Simulation summary

hexagonal GaN, Fe–N defect pair (Fe_Ga–N_i), charge -1, spin 3/2, about Cs symmetry, nucleus: Ga with 4 N at 1.86 to 1.94 Å, 3.35 Å from the atom with the most spin, mean of 2 alike by r2SCAN on HSE06 geometries (remark: the isotropic part lacks core polarization; in a test radical the isotropic part was over 25% off the all-electron value) → ⁶⁹Ga isotropic hyperfine coupling 23.1 MHz, ⁶⁹Ga anisotropic hyperfine parameter b (A∥ = a + 2b) 1.31 MHz
monoclinic Ga2O3, C at an interstitial site, charge +1, spin 1/2, about C1 symmetry, nucleus: Ga with 6 O at 1.92 to 2.14 Å, 4.58 Å from the atom with the most spin by PBEsol on HSE06 geometries (remark: this charge is never the stable one; the isotropic part lacks core polarization) → ⁶⁹Ga isotropic hyperfine coupling 97.1 MHz, ⁶⁹Ga anisotropic hyperfine parameter b (A∥ = a + 2b) 1.91 MHz